Relaxed structures from a DFT study of W on Al's site in InAl7N8 (Cm)

They can include metastable forms and reference structures, such as a clean host or a free molecule. Learned potentials proposed many of the starting structures, and made any amorphous part.

A periodic cell (Al27In4N32W, charge -3), relaxed in r2SCAN with forces of up to 0.28 eV/Å left:
64
Lattice="-5.0701 6.3149 5.4776 5.0701 6.3149 -5.4776 -5.1002 6.3149 -5.4806" pbc="T T T"
Al 0.017 11.063 -8.256
N -0.582 9.482 -7.601
Al -2.484 9.312 -7.307
Al 2.482 9.463 -7.298
Al -2.501 12.571 -7.275
N -0.599 12.603 -7.291
Al -2.616 15.795 -7.268
In -0.239 9.454 -5.491
N 2.031 9.471 -5.461
N -3.647 9.837 -5.483
In -5.021 12.523 -5.458
Al -0.043 6.278 -5.43
N 1.917 6.272 -5.431
In -4.97 6.429 -5.441
N -2.913 12.595 -5.43
N -3.149 15.745 -5.418
Al -5.1 15.789 -5.439
W -2.689 8.411 -4.863
Al 2.377 7.87 -4.482
Al -2.513 14.183 -4.523
N -5.705 14.272 -4.515
N -5.706 17.307 -4.518
N -0.509 7.688 -4.415
N -5.925 7.974 -4.403
N -5.907 10.973 -4.401
Al -2.427 11.01 -4.415
N -0.527 11.271 -4.404
Al -5.049 14.196 -2.764
N -3.158 4.719 -2.722
Al 0.022 4.698 -2.699
N 1.948 4.689 -2.705
Al -0.013 7.849 -2.691
Al -5.113 7.898 -2.718
Al -5.126 11.04 -2.715
N -3.215 11.1 -2.653
Al 0.034 11.094 -2.664
N -3.154 14.193 -2.721
N 1.899 7.848 -2.622
N -3.259 7.858 -2.578
Al -2.465 9.44 -1.987
N -0.683 6.264 -1.924
N -5.804 9.471 -1.944
N -0.696 12.653 -1.904
N -0.686 3.131 -1.84
Al -2.582 6.309 -1.844
N -0.534 9.472 -1.805
N -5.637 12.64 -1.822
Al -2.584 12.631 -1.774
Al -7.551 12.753 -1.753
N -2.865 9.479 -0.053
Al -5.056 6.345 0.021
N -3.133 6.301 -0.002
In -4.966 9.457 -0.034
N -7.969 12.488 0.016
Al -0.362 3.159 0.059
Al -2.485 7.876 0.87
Al -2.481 11.034 0.949
Al -2.658 4.745 0.997
N -5.717 7.806 0.99
Al -7.562 11.008 0.97
N -5.683 11.094 1.029
N -3.189 7.856 2.61
Al -5.086 7.878 2.743
N -3.156 4.771 2.833

A periodic cell (Al27In4N32W, charge -1, net moment 2 μB), relaxed in DD-RSH-CAM:
64
Lattice="-5.0701 6.3149 5.4776 5.0701 6.3149 -5.4776 -5.1002 6.3149 -5.4806" pbc="T T T"
Al -0.032 11.033 -8.204
Al -2.621 9.485 -7.395
N -0.726 9.474 -7.438
Al 2.525 9.463 -7.307
Al -2.524 12.613 -7.289
N -0.614 12.611 -7.285
Al -2.63 15.779 -7.289
N -3.387 9.729 -5.626
In -5.012 6.335 -5.465
N 1.915 6.298 -5.456
N 2.08 9.464 -5.47
In -5.066 12.604 -5.467
In -0.073 9.439 -5.434
N -2.961 12.624 -5.448
N -3.164 15.749 -5.437
Al -5.113 15.782 -5.433
W -2.714 8.252 -4.67
Al 2.483 7.874 -4.51
N -5.803 7.99 -4.452
N -5.813 10.954 -4.453
Al -2.478 11.067 -4.461
N -0.598 11.205 -4.454
Al -2.536 14.196 -4.519
N -5.742 14.304 -4.467
N -5.737 17.267 -4.473
N -0.595 7.691 -4.448
N 1.901 4.764 -2.759
N -3.192 4.704 -2.712
Al -0.019 4.743 -2.731
Al -5.134 7.894 -2.708
Al -0.025 7.853 -2.716
N 1.896 7.861 -2.682
Al -5.117 11.025 -2.728
N -3.206 11.065 -2.688
Al -0.002 11.072 -2.703
Al -5.105 14.218 -2.721
N -3.192 14.215 -2.713
N -3.243 7.865 -2.605
N -5.813 9.467 -1.952
N -0.71 6.289 -1.933
Al -2.473 9.452 -1.897
N -0.709 12.63 -1.93
N -0.64 3.149 -1.848
Al -2.602 6.294 -1.823
N -0.551 9.466 -1.805
Al -7.571 12.618 -1.818
N -5.661 12.622 -1.831
Al -2.604 12.634 -1.805
Al -0.2 3.174 0.008
Al -5.081 6.328 0.032
N -3.144 6.307 0.03
In -5.028 9.449 -0.023
N -2.926 9.47 -0.02
N -7.985 12.496 -0.017
Al -5.122 12.58 0.034
Al -2.516 7.889 0.927
Al -2.512 11.053 0.922
Al -2.579 4.732 0.966
N -5.728 7.786 1.007
Al -7.589 11.005 0.962
N -5.715 11.101 1.011
N -3.175 7.871 2.733
N -3.172 4.741 2.774
Al -5.097 7.867 2.753

A periodic cell (Al27In4N32W, charge -3, net moment 2 μB), relaxed in DD-RSH-CAM with forces of up to 0.28 eV/Å left:
64
Lattice="-5.0701 6.3149 5.4776 5.0701 6.3149 -5.4776 -5.1002 6.3149 -5.4806" pbc="T T T"
Al 0 11.072 -8.246
N -0.695 9.477 -7.534
Al -2.576 9.515 -7.421
Al -2.483 12.643 -7.27
N -0.581 12.616 -7.281
Al -2.595 15.781 -7.272
N -3.055 9.703 -5.647
In -0.161 9.493 -5.516
N 1.968 9.548 -5.53
In -5.045 12.569 -5.475
In -5.127 6.521 -5.399
N -2.947 12.652 -5.425
Al -5.091 15.826 -5.446
N -3.139 15.811 -5.414
Al -5.232 9.295 -5.291
W -3.02 8.015 -4.583
Al 2.049 7.844 -4.509
N -5.785 10.913 -4.479
Al -2.494 11.066 -4.506
Al -2.508 14.223 -4.512
N -5.7 14.312 -4.518
N -5.719 17.308 -4.511
N -0.048 7.763 -4.443
N -0.628 11.201 -4.436
Al -5.143 7.949 -2.872
N 1.932 4.793 -2.756
Al -5.07 10.996 -2.77
Al -5.054 14.223 -2.774
N -3.16 4.725 -2.723
Al 0.018 4.713 -2.685
N -3.166 11.032 -2.729
Al -0.002 11.081 -2.691
N -3.152 14.232 -2.719
Al 0 7.865 -2.642
N -3.207 7.871 -2.474
N 1.857 7.87 -2.493
N -5.609 12.622 -1.96
N -0.711 6.274 -1.932
N -5.787 9.489 -1.943
Al -2.474 9.46 -1.852
Al -7.508 12.62 -1.875
N -0.713 12.622 -1.927
N -0.588 3.127 -1.768
Al -2.509 3.162 -1.797
Al -2.592 6.283 -1.778
N -0.565 9.49 -1.799
Al -2.616 12.612 -1.811
N -3.243 12.501 -0.065
Al -5.073 6.324 0.037
In -4.989 9.433 -0.03
N -2.898 9.466 0.016
N -7.462 12.603 -0.028
Al -5.314 12.57 0.013
N -3.127 6.306 0.068
Al -2.56 4.691 0.949
Al -2.479 7.89 0.931
Al -2.516 11.087 0.902
N -5.7 7.784 1.029
Al -7.53 11.044 0.973
N -1.193 1.664 1.1
N -5.67 11.034 1.074
N -3.137 7.879 2.732
N -3.165 4.743 2.779
Al -5.07 7.866 2.799

A periodic cell (Al27In4N32W, charge -3), relaxed in DD-RSH-CAM with forces of up to 0.16 eV/Å left:
64
Lattice="-5.0701 6.3149 5.4776 5.0701 6.3149 -5.4776 -5.1002 6.3149 -5.4806" pbc="T T T"
Al 0.001 11.076 -8.256
N -0.695 9.474 -7.543
Al -2.574 9.518 -7.377
N -0.574 12.616 -7.279
Al -2.48 12.656 -7.277
Al -2.589 15.772 -7.291
N -2.977 9.691 -5.565
In -0.177 9.519 -5.527
N 1.943 9.559 -5.546
In -5.045 12.55 -5.479
In -5.168 6.508 -5.352
N -2.943 12.67 -5.433
Al -5.085 15.816 -5.442
N -3.133 15.813 -5.421
Al -5.209 9.246 -5.31
W -3.085 7.928 -4.576
Al 2.017 7.856 -4.519
N -5.766 10.882 -4.491
Al -2.466 11.128 -4.51
Al -2.499 14.233 -4.511
N -5.695 14.297 -4.523
N -5.749 17.271 -4.506
N -0.087 7.787 -4.448
N -0.609 11.223 -4.424
Al -5.131 7.908 -2.92
Al -5.066 10.981 -2.777
Al -5.052 14.218 -2.777
N -3.156 4.739 -2.732
Al 0.013 4.713 -2.686
N 1.927 4.792 -2.73
N -3.148 11.011 -2.739
Al 0.013 11.091 -2.683
N -3.149 14.232 -2.721
Al -0.016 7.869 -2.641
N -3.155 7.933 -2.514
N 1.835 7.869 -2.498
N -5.78 9.465 -1.96
N -5.604 12.61 -1.968
N -0.712 6.276 -1.935
Al -7.505 12.616 -1.892
N -0.71 12.618 -1.913
N -0.584 3.132 -1.774
Al -2.505 3.17 -1.799
Al -2.589 6.31 -1.792
Al -2.456 9.489 -1.784
N -0.562 9.503 -1.794
Al -2.611 12.612 -1.807
N -3.261 12.492 -0.063
N -7.48 12.603 -0.051
Al -5.056 6.335 0.036
In -5.007 9.433 -0.04
N -2.916 9.463 0.037
Al -5.327 12.581 0.011
N -3.112 6.318 0.059
Al -2.545 4.68 0.935
Al -2.475 7.893 0.946
Al -2.533 11.08 0.924
N -5.692 7.785 1.036
Al -7.537 11.046 0.967
N -1.246 1.679 1.095
N -5.675 11.041 1.068
N -3.133 7.882 2.746
N -3.152 4.741 2.765
Al -5.066 7.865 2.815

A periodic cell (Al27In4N32W, charge -2, net moment 1 μB), relaxed in DD-RSH-CAM with forces of up to 0.35 eV/Å left:
64
Lattice="-5.0701 6.3149 5.4776 5.0701 6.3149 -5.4776 -5.1002 6.3149 -5.4806" pbc="T T T"
Al -0.021 11.07 -8.249
N -0.718 9.489 -7.483
Al -2.601 9.505 -7.349
Al -2.512 12.642 -7.285
N -0.595 12.626 -7.274
Al -2.606 15.784 -7.301
In -0.098 9.469 -5.492
N 2.009 9.5 -5.51
N -3.176 9.65 -5.533
In -5.071 12.611 -5.465
N -2.967 12.657 -5.452
In -5.088 6.487 -5.399
Al -5.128 9.373 -5.423
Al -5.11 15.835 -5.44
N -3.15 15.779 -5.437
W -2.897 7.788 -4.624
Al 2.329 7.897 -4.509
N -5.753 10.918 -4.495
Al -2.51 11.095 -4.514
Al -2.516 14.212 -4.511
N -5.724 14.337 -4.503
N -5.769 17.298 -4.498
N -0.557 7.8 -4.417
N -6.057 8.116 -4.358
N -0.646 11.18 -4.45
Al -5.128 7.896 -2.77
Al -5.08 11.006 -2.763
Al -5.071 14.243 -2.764
N -3.168 4.723 -2.72
Al 0.007 4.726 -2.675
N 1.916 4.781 -2.714
Al -0.037 7.872 -2.686
N -3.171 11.019 -2.723
Al -0.02 11.086 -2.697
N -3.167 14.24 -2.722
N -3.206 7.932 -2.556
N 1.853 7.871 -2.628
N -5.594 12.63 -1.969
N -0.717 6.292 -1.926
N -5.788 9.482 -1.931
Al -7.506 12.6 -1.932
N -0.754 12.61 -1.923
N -0.592 3.132 -1.791
Al -2.508 3.157 -1.811
Al -2.597 6.306 -1.796
Al -2.466 9.492 -1.803
N -0.565 9.491 -1.796
Al -2.643 12.626 -1.798
N -7.438 12.48 -0.113
In -5.023 9.431 -0.007
N -2.932 9.486 0.022
Al -5.368 12.594 0.027
N -3.247 12.61 0.009
Al -5.084 6.315 0.05
N -3.133 6.312 0.05
Al -2.531 4.69 0.935
Al -2.498 7.91 0.943
Al -2.549 11.098 0.935
N -5.708 7.77 1.039
Al -7.534 10.989 0.968
N -5.664 11.041 1.09
N -3.17 4.734 2.738
N -3.143 7.881 2.742
Al -5.077 7.843 2.814

A periodic cell (Al27In4N32W, net moment 1 μB), relaxed in DD-RSH-CAM:
64
Lattice="-5.0701 6.3149 5.4776 5.0701 6.3149 -5.4776 -5.1002 6.3149 -5.4806" pbc="T T T"
Al -0.037 11.034 -8.197
Al -2.626 9.498 -7.356
N -0.735 9.471 -7.427
Al -2.534 12.624 -7.29
N -0.622 12.612 -7.277
Al -2.64 15.79 -7.298
N 1.927 6.312 -5.458
In -0.029 9.44 -5.457
N 2.1 9.466 -5.476
N -3.276 9.616 -5.537
In -5.086 12.634 -5.478
N -2.982 12.642 -5.46
Al -0.034 12.626 -5.433
Al -5.109 15.791 -5.425
N -3.163 15.771 -5.442
N -0.655 7.709 -4.485
Al 2.54 7.887 -4.527
N -5.716 8.006 -4.468
N -5.782 10.955 -4.471
Al -2.522 11.074 -4.509
N -0.651 11.159 -4.468
Al -2.539 14.207 -4.522
N -5.75 14.32 -4.465
N -5.74 17.273 -4.464
W -2.736 8.029 -4.445
N -3.189 4.727 -2.717
Al -0.023 4.758 -2.733
N 1.893 4.771 -2.729
Al -5.18 7.899 -2.679
Al -0.025 7.874 -2.735
N 1.901 7.871 -2.712
Al -5.105 11.022 -2.739
N -3.188 11.039 -2.71
Al -0.014 11.071 -2.721
Al -5.099 14.226 -2.726
N -3.186 14.228 -2.717
N -3.272 7.921 -2.533
N -0.725 6.316 -1.951
N -5.825 9.481 -1.951
Al -7.554 12.608 -1.867
N -5.643 12.62 -1.851
N -0.71 12.631 -1.948
Al -2.522 3.156 -1.836
N -0.613 3.16 -1.842
Al -2.609 6.287 -1.777
Al -2.459 9.504 -1.806
N -0.55 9.475 -1.799
Al -2.603 12.637 -1.823
N -7.965 12.537 -0.063
Al -0.111 3.193 -0.001
In -5.046 9.451 -0.017
N -2.942 9.488 0.021
In -10.089 12.621 -0.014
Al -5.114 12.584 0.011
N -3.155 6.31 0.051
Al -7.583 11.02 0.947
Al -2.552 4.727 0.96
N -5.731 7.78 1.01
Al -2.524 7.903 0.955
N -5.713 11.12 1.006
Al -2.52 11.067 0.951
N -3.178 4.744 2.754
Al -5.091 7.873 2.753
N -3.169 7.879 2.765

A periodic cell (Al27In4N32W, charge -2, net moment 3 μB), relaxed in DD-RSH-CAM:
64
Lattice="-5.0701 6.3149 5.4776 5.0701 6.3149 -5.4776 -5.1002 6.3149 -5.4806" pbc="T T T"
Al -0.036 11.064 -8.231
N -0.734 9.487 -7.464
Al -2.626 9.49 -7.308
Al -2.52 12.643 -7.275
N -0.608 12.632 -7.271
Al -2.625 15.807 -7.291
N 1.843 6.298 -5.462
In -0.084 9.454 -5.483
N 2.021 9.493 -5.494
N -3.243 9.652 -5.505
In -5.087 12.627 -5.461
In -5.037 6.463 -5.415
Al -5.162 9.429 -5.41
Al -0.029 12.622 -5.428
N -2.983 12.661 -5.446
Al -5.124 15.844 -5.443
N -3.166 15.778 -5.433
W -2.73 7.693 -4.687
Al 2.374 7.896 -4.506
N -5.784 10.942 -4.484
Al -2.547 11.079 -4.513
N -0.672 11.165 -4.458
Al -2.528 14.213 -4.513
N -5.736 14.354 -4.502
N -5.768 17.312 -4.488
N -0.53 7.757 -4.426
N -5.991 8.095 -4.377
Al -5.081 11.024 -2.766
Al -5.068 14.26 -2.77
N -3.182 4.721 -2.712
Al 0.018 4.727 -2.657
N 1.922 4.779 -2.695
Al -5.157 7.931 -2.732
Al -0.025 7.871 -2.687
N -3.177 11.031 -2.717
Al -0.038 11.088 -2.703
N -3.164 14.253 -2.72
N 1.868 7.88 -2.636
N -3.261 7.956 -2.56
Al -7.488 12.61 -1.952
N -5.564 12.648 -2.004
N -0.728 6.301 -1.928
N -5.813 9.514 -1.926
N -0.754 12.621 -1.919
N -0.598 3.133 -1.78
Al -2.511 3.163 -1.806
Al -2.621 6.333 -1.822
Al -2.495 9.488 -1.82
N -0.58 9.486 -1.807
Al -2.644 12.634 -1.798
N -7.304 12.379 -0.166
N -3.149 6.32 0.042
In -5.015 9.419 -0.012
N -2.928 9.496 0.02
Al -5.326 12.547 0.008
Al -2.555 4.711 0.937
Al -2.509 7.919 0.939
Al -2.551 11.095 0.949
N -5.723 7.764 1.031
Al -7.508 10.966 0.984
N -5.63 11.008 1.116
N -3.192 4.747 2.735
N -3.16 7.883 2.735
Al -5.09 7.851 2.797
